crystal & symmetry & case & theory & result \\
\hline
SnSi4 & I-4m2 & - & HSE06 hybrid DFT & calculated energy gap 0.84 eV \\
Ga5Al2P3Sb4 & R3m & +3% biaxial strain in the (0001) plane, other dimensions held & r2SCAN meta-GGA & E$_{strain}$ 20.34 meV atom⁻¹; average in-plane normal stress (+ tensile, − compressive) 4.118 GPa \\
trigonal SrRuTeO$_6$ & P312 & under biaxial strain of -2.25% in the (0001) plane, other dimensions fixed & HSE06 hybrid DFT & net magnetic moment μ 0.22 μ_B/atom \\
tetragonal NiCo$_3$Ag$_3$Cu & P-4m2 & - & DFT (PBEsol) & calculated energy gap 0.00 eV \\